Computed values

Q: What does r2SCAN give for a Si dangling bond (backed by three O) with P in place of the Si near the interface of SiO2 on Si(110) (4.3 Å into the amorphous SiO2 from interface 2) (remark: one site in one model; shallow levels aren't counted)?
A: The most stable charge state over the full Si bandgap is 0.00 e.